We ran GGA-PBEsol on CoFeB (Ima2) and found that its net magnetization is 0.96 μB/atom. When dhcp cobalt (P6_3/mmc) is calculated with GGA-PBEsol, the net magnetization is 1.59 μB/atom. When Co (hexagonal) is measured, the saturation moment per atom is 1.715 μB (saturation moment at 0 K). We ran r2SCAN meta-GGA on Pb3Fe2WO9 (P-3m1) and found that its net magnetization is 0.00 μB/atom. We ran GGA-PBEsol on TaCrMoC3 (P3m1) (ε_biax = +2% in the (0001) plane) and found that its net magnetization is 0.27 μB/atom. We ran GGA-PBEsol on nickel (Cmcm) and found that its net magnetization is 0.63 μB/atom. As measured, Ni (Fm-3m) has a saturation moment per atom of 0.606 μB (extrapolated to 0 K). When Pb2FeNbO6 (P4/mmm) (uniaxial strain ε = -2% along [001]) is calculated with GGA-PBE (remark: not the ground state), the net magnetization is 0.39 μB/atom. We ran r2SCAN meta-GGA on CuAlCr4S8 (F-43m) (+1.5% biaxial strain in (001), no Poisson relaxation) and found that its net magnetization is 0.86 μB/atom. We ran PW91 on ScZrVMn (Pmmm) (+6.75% shear deformation between [100] and [010]) (remark: not the ground state) and found that its net magnetization is 1.02 μB/atom.